Q: What does r2SCAN+rVV10 give for Au3Ga2Te4 (C2/c)?
A: The Au 5d PDOS at EF (states/eV/Au atom) is 0.066, the Ga 4s PDOS at EF (states/eV/Ga atom) is 0.016, the Ga 4p PDOS at EF (states/eV/Ga atom) is 0.031, the Te 5s PDOS at EF (states/eV/Te atom) is 0.004 and the Te 5p PDOS at EF (states/eV/Te atom) is 0.21.

Q: What does DFT-r2SCAN give for MoB2O6 (C2)?
A: The hole effective mass along a direction 12° from [101] is 2.0 m₀, the hole effective mass along a direction 17° from [10−1] is 2.1 m₀ and the b-axis hole effective mass is 9.0 m₀.

Task: estimate the DFT-r2SCAN result for Ca2AuGa5 (Cmcm).
Answer: reflectance at a wavelength of 450 nm 60 %, reflectance at a wavelength of 550 nm 60 %, reflectance at a wavelength of 633 nm 63 % and reflectance at a wavelength of 650 nm 64 %

Task: estimate the r2SCAN+rVV10 result for Cs6InAs3 (P21/m).
Answer: principal component of the electric field gradient at the indium site 23.9 ×10²¹ V/m², η of the EFG at In 0.11, magnitude of the In quadrupole coupling constant 445 MHz and maximum indium nuclear quadrupole resonance (NQR) frequency 74.2 MHz

Task: estimate the r2SCAN+rVV10 result for PaSe5 (Cmcm).
Answer: unscreened free-carrier plasma energy ħω_p 2.04 eV, minimum unscreened plasma energy over polarizations 0.11 eV, lowest plasmon frequency 15.79 eV, interband transition threshold 0.41 eV, absorptance averaged over the solar spectrum in the opaque limit 67 % and visible light transmittance of a 10 nm film 51 %

Task: estimate the DFT-r2SCAN result for Ba2Au2Zn3 (C2/m).
Answer: theoretical band gap with SOC 0.00 eV

Q: What does DFT-r2SCAN give for Fe5Co6Zn (Immm)?
A: The principal component of the electric field gradient at the zinc site is -0.58 ×10²¹ V/m², the η of the EFG at Zn is 0.14, the magnitude of the Zn quadrupole coupling constant is 1.70 MHz and the maximum zinc nuclear quadrupole resonance (NQR) frequency is 0.508 MHz.

Task: estimate the DFT-r2SCAN result for Sc4NiRu2Zn (R-3m).
Answer: distance between the nearest scandium and nickel atoms 2.72 Å, distance between the nearest scandium and ruthenium atoms 2.74 Å and distance between the nearest scandium and zinc atoms 2.80 Å